First-principles data

SrCaZn2Sn2 in No. 156 | r²SCAN (remark: doubtful: it relaxed to a cell whose proportions differ from the given one's by over 8%) | average DOS within approximately ±0.2 eV of the Fermi level: 0.175 states/eV per atom
GdOBr in P4/nmm | DD-RSH-CAM | theoretical band-gap energy: 3.00 eV